We ran GGA-PBE on MoSeTe (#186) and found that its conduction-band effective mass is 0.53 mₑ.
When cubic germanium telluride (100) (d_slab = 17.9 Å) is calculated with r²SCAN (remark: doubtful: it includes the strain energy of another functional's geometry), the surface energy σ is 0.09 J/m².
When Sn on the Al site (4-fold site) in Al2NP (#156) (+1% biaxial strain in the (0001) plane (indexed on the ordered cell), 1 in 18) is calculated with PBEsol+D3(BJ), the calculated highest occupied to lowest unoccupied eigenvalue gap is 0.000 eV.
We ran GGA-PBE on Ba3B6Sn2O16 (#2) and found that its conduction-band effective mass is 0.74 mₑ.